Computed values

When Zn4S2TeSe in I-42m is calculated with PBE, the orientationally averaged effective hole mass (harmonic average) is 0.257 m_e. We ran LDA on GaIn3Se2S2 in P3m1 and found that its orientationally averaged effective hole mass (harmonic average) is 0.182 m_e. When 2H-gallium phosphide is calculated with PBEsol, the orientationally averaged effective hole mass (harmonic average) is 0.222 m_e. When GaP (zincblende, F-43m) is measured, the hole mass is 0.5 m_e (300 K). We ran PBE on Sr2Ba2TeSe3 in P4mm (2/2 superlattice) and found that its orientationally averaged effective hole mass (harmonic average) is 0.419 m_e. When SnTiSr2O6 in P4/mmm is calculated with LDA (remark: doubtful), the orientationally averaged effective hole mass (harmonic average) is 1.044 m_e. We ran GLLB-SC on Mg3AsP in P3m1 (1/1 superlattice) and found that its orientationally averaged effective hole mass (harmonic average) is 0.320 m_e. When ZnMgO2 in P3m1 (4/4 superlattice) is calculated with PBE, the orientationally averaged effective hole mass (harmonic average) is 0.887 m_e. When AlGaAs2 in Pmc2_1 is calculated with PBEsol, the orientationally averaged effective hole mass (harmonic average) is 0.183 m_e. When TiZrSr2O6 in P4/mmm (2/2 superlattice) is calculated with r2SCAN (remark: doubtful), the orientationally averaged effective hole mass (harmonic average) is 1.415 m_e. When ZrTiO4 (zirconium titanate) in P2_12_12 is calculated with PBEsol (remark: doubtful), the orientationally averaged effective hole mass (harmonic average) is 1.926 m_e. When wurtzite AlP in P63mc is calculated with LDA, the orientationally averaged effective hole mass (harmonic average) is 0.428 m_e. We ran r2SCAN on Li2Rb2SeS in P2_1/m (4/4 superlattice) and found that its orientationally averaged effective hole mass (harmonic average) is 1.212 m_e. We ran PBE on Pb2SSe in P3m1 and found that its orientationally averaged effective hole mass (harmonic average) is 0.401 m_e. When CaBrCl (calcium bromide chloride) in P2_12_12 (2/2 superlattice) is calculated with PBEsol (remark: doubtful), the orientationally averaged effective hole mass (harmonic average) is 1.157 m_e. When YLuO3 in P3m1 is calculated with PBEsol, the orientationally averaged effective hole mass (harmonic average) is 0.856 m_e. We ran rev-vdW-DF2 on PdBrCl in Cc (1/1 superlattice) and found that its orientationally averaged effective hole mass (harmonic average) is 1.808 m_e. When VAl2SbO8 in P3m1 (1/1 superlattice) is calculated with MS2, the orientationally averaged effective hole mass (harmonic average) is 1.984 m_e. When InBN2 in P3m1 is calculated with PBE, the orientationally averaged effective hole mass (harmonic average) is 0.387 m_e. When rock-salt AgCl in Fm-3m is calculated with r2SCAN, the orientationally averaged effective hole mass (harmonic average) is 0.713 m_e. When Li2NaRbSe4 in P-6m2 (3/3 superlattice) is calculated with PBE+D3(BJ), the orientationally averaged effective hole mass (harmonic average) is 0.999 m_e. We ran MS2 on NaAsSe2 in Cm and found that its orientationally averaged effective hole mass (harmonic average) is 0.161 m_e. When AlInO3 in P6_3/mmc is calculated with PBEsol, the orientationally averaged effective hole mass (harmonic average) is 1.436 m_e. When Al2Ga2As3Sb in C2 is calculated with PBE, the orientationally averaged effective hole mass (harmonic average) is 0.152 m_e. We ran LDA on GaIn3Te2S2 in P3m1 (remark: doubtful: the gap is so narrow that the bands may be inverted) and found that its orientationally averaged effective hole mass (harmonic average) is 0.372 m_e. We ran LDA on Sn2SeS in Pmc2_1 and found that its orientationally averaged effective hole mass (harmonic average) is 0.328 m_e. When HgZnSiSe2S2 in C2 (1 + 1 superlattice) is calculated with PBEsol, the orientationally averaged effective hole mass (harmonic average) is 0.362 m_e. When MgZnHgTe3 in Imm2 is calculated with PBEsol, the orientationally averaged effective hole mass (harmonic average) is 0.167 m_e. When Sn2ZnMgSe4 in Pm (2/2 superlattice) is calculated with PBE, the orientationally averaged effective hole mass (harmonic average) is 0.503 m_e. When MgGeAsP in I2_12_12_1 (1/1 superlattice) is calculated with GLLB-SC, the orientationally averaged effective hole mass (harmonic average) is 0.270 m_e. We ran mBJ on half-Heusler NiZrGe in F-43m and found that its orientationally averaged effective hole mass (harmonic average) is 0.602 m_e. We ran revPBE on cubic HfO2 in Fm-3m and found that its orientationally averaged effective hole mass (harmonic average) is 0.721 m_e. We ran r2SCAN on Ga2AsP in P-4m2 and found that its orientationally averaged effective hole mass (harmonic average) is 0.176 m_e.